DFT results

According to DFT (r2SCAN), monoclinic Li3H3N2 (Pm) has a calculated widest gap near the Fermi level of 2.484 eV and a calculated gap between filled and empty levels of 2.484 eV.

According to hybrid DFT (HSE06), fluorite NpO2(110) (7.5-Å-thick slab) (remark: doubtful: it includes the strain energy of another functional's geometry) has a surface energy of 1.26 J/m².

According to DFT (PBEsol), hexagonal Au2Ag7(10-10) (P-62m) (6.9-Å-thick slab) (remark: doubtful) has a density of states within about 0.2 eV of the Fermi level of 0.256 states/eV per atom.

At the hybrid DFT (HSE06) level, monoclinic MnSbO4 (P2/c) shows a magnetic moment of 0.67 μB per atom.

According to r2SCAN+SOC, orthorhombic Ta3W2Mo3(010) (Immm) (6.7-Å-thick slab) (remark: doubtful: it includes the strain energy of another functional's geometry) has a surface energy of 3.22 J/m².

At the DFT (r2SCAN) level, an Au-for-Ir substitution (next to 10 Ir and 2 Rh) in cubic Ir7Rh (Fm-3m) (site fraction 1/28) (remark: doubtful) shows a substitution energy of 1.03 eV.

According to hybrid DFT (HSE06), neutral interstitial N in tetragonal Sr2Cu4GeAs3 (P-4m2) (periodic cell with 30 atoms) has a density of states within about 0.4 eV of the Fermi level of 0.248 states/eV per atom.

According to r2SCAN-L, Nb2Pd9Bi (P4/mmm) has a density of states within about 0.4 eV of the Fermi level of 0.733 states/eV per atom.

At the HISS level, the (100) surface of SrPdZnGa2 (I-4m2) (4.4 Å film) shows a density of states within about 0.2 eV of the Fermi level of 0.465 states/eV per atom.

At the hybrid DFT (HSE06) level, Co substituting for Ta in A15 Ta3Au (Pm-3n) (1 in 24) shows a substitution energy of 1.09 eV.

At the DFT (LDA) level, Hf2Si (I4/mcm) shows a density of states within about 0.2 eV of the Fermi level of 0.423 states/eV per atom.

At the DFT (r2SCAN) level, Y substituting for Sr in SrPtAs (I41md) (1 in 10) shows a substitution energy of -0.54 eV.

According to DFT (r2SCAN), tetragonal LaRhP (I41md) has a calculated band gap of 0.00 eV. In experiments on it, the band gap is 0 eV (a metal, no gap).

At the HSE06+D3 level, a sheet of ZrSSe (Pmn21) (1 layer) shows a mean distance to the nearest neighbour of 2.593 Å, a height between the outermost atoms of 3.188 Å, a lattice constant a of 3.727 Å and a lattice constant b of 6.441 Å.

At the PET-MAD-S 1.6 (machine-learned potential) level, orthorhombic Ta2V3Re6Si (Amm2) shows a transverse speed of sound in a polycrystal of 2.446 km/s and an elastic Debye temperature of 333.9 K.

According to DFT (PBEsol), neutral antisite Nb on the Ru sublattice (next to 4 Al, 3 Nb and 1 Ti) in trigonal Ti2NbRu6Al3 (P-3m1) (periodic cell with 36 atoms) has a density of states within about 0.4 eV of the Fermi level of 0.580 states/eV per atom.